Calculated properties

| Compound | Space group | Functional | Magnitude of CQ(Cl) [MHz] | Position of the highest-frequency peak in the chlorine NQR spectrum [MHz] |
|---|---|---|---|---|
| C16H12ClNO3 | P-1, #2 | r2SCAN+rVV10 | 68.0 | 34.2 |